CoNi$_3$Si$_4$ (P2$_1$/m) by MACE-MPA-0 (machine-learned potential) -> energy of formation -0.5 eV per atom